Calculated properties

crystal  system  theory  remark  min. Si-Co bond distance [Å]  d_max(Si–Co) [Å]  d_Si-Si [Å]  Si–F(ads) bond length [Å]
Si-terminated bare CoSi₂(111) surface (outermost trilayer Si-Co-Si)  surface Si atom (bonded to 3 Co and 2 Si, and to F of the adsorbate; 0.2 Å below the adsorbate-free surface's top heavy atom) beside reacted SF4 (split into FS (on Co and Si) and 3 × F (on Si)), surface coverage 0.91 nm⁻²  r²SCAN+rVV10  other products may be lower  2.32  2.41  2.49  1.60